{"compound": "ScAl2N3", "space_group": "P3m1", "method": "GGA-PBE", "average volume per atom [Å³ per atom]": 12}
{"compound": "MoTi", "space_group": "P2₁/m, monoclinic", "method": "GGA-PBEsol", "theoretical electronic band gap [eV]": 0.0}
{"compound": "GaBP₂", "space_group": "P4̄m2, tetragonal", "method": "LAK", "min. optical phonon freq. at Γ (imag. as negative) [cm-1]": 207.6}
{"compound": "InNaSe₂", "space_group": "R3̄m, rhombohedral", "method": "GW (G0W0@PBE)", "theoretical smallest direct gap [eV]": 2.149}
{"compound": "Hg₄Se₃S", "space_group": "P4̄3m, cubic", "method": "GGA-PBEsol", "crystal density [g/cm3]": 7.910, "average nearest-neighbor distance [Å]": 2.600, "cell length a [Å]": 6.081, "mean nearest-neighbour (NN) distance of sulfur for a coordination number of 4 [Å]": 2.567, "mean nearest-neighbour (NN) distance of selenium for a coordination number of 4 [Å]": 2.656}
{"compound": "lanthanum hexaboride", "space_group": "Pm3̄m, cubic", "method": "PET-OMAD-S (machine-learned potential)", "min. optical phonon freq. at Γ (imag. as negative) [cm-1]": -352.4}
{"compound": "VWN₂", "space_group": "P6̄m2, hexagonal", "method": "GGA-PBEsol", "Debye temperature (elastic) [K]": 712.7}
{"compound": "CdPbSnSe3", "space_group": "P3m1", "method": "PET-OMAD-S (machine-learned potential)", "bulk modulus B [GPa]": 55}